Within PBE+D3, MgAg4Cd2Sn (R-3m) (remark: doubtful: it includes the strain energy of another functional's geometry) is found to have an E_f of -0.16 eV per atom.
Within DFT (LDA), trigonal Zn₂Ga₂Se₅ (P3̄m1) is found to have an E_f of -0.46 eV per atom.
Within RPBE, tetragonal Mg₂CdZnO₄ (P4mm) is found to have an E_f of -1.83 eV per atom.
CsTlF3 (Pm-3m) was studied in SevenNet-0 (machine-learned potential), where its E_f equals -2.19 eV per atom.
trigonal ordered AlAs₀.₅Sb₀.₅ (P3m1) was studied in DFT-r2SCAN, where its E_f equals -0.40 eV per atom.
trigonal PbZn₃Te₄ (P3m1) was studied in DFT-PBE, where its E_f equals -0.37 eV per atom.
Within PET-MAD-S 1.6 (machine-learned potential), rock-salt ScBi is found to have an E_f of -0.86 eV per atom.
Within PBE+U, rhombohedral Ag₃Co₃MnO₈ (R3̄m) is found to have an E_f of -1.10 eV per atom.
monoclinic Pr₈Mn₅C₁₂ (C2/m) was studied in DFT-PBE, where its E_f equals -0.05 eV per atom.
Within DFT-PBE, monoclinic Ti₂ZrMoC₄ (P2/m) is found to have an E_f of -0.67 eV per atom.
monoclinic MnCo₃P₄O₁₆ (Pm) was studied in PBE+U, where its E_f equals -2.17 eV per atom.
rhombohedral ZnZrO₃ (R3c) was studied in SevenNet-l3i5 (machine-learned potential), where its E_f equals -2.49 eV per atom.
cubic CsSe₂O₆ (Fd3̄m) was studied in r²SCAN+D4, where its E_f equals -0.77 eV per atom.
W3HfS4Se4 (P-6m2) was studied in SevenNet-0 (machine-learned potential) (remark: doubtful: it includes the strain energy of another functional's geometry), where its E_f equals -0.84 eV per atom.
Within SCAN, alpha-PbO2-type SnO2 (Pbcn) (remark: doubtful: it includes the strain energy of another functional's geometry) is found to have an E_f of -1.92 eV per atom. Measurements on SnO2 (rutile, P42/mnm) find a formation enthalpy of -138.8 kcal/mol.
cubic ThDy (Pm3̄m) was studied in DFT-PBEsol (remark: not the ground state), where its E_f equals 0.10 eV per atom.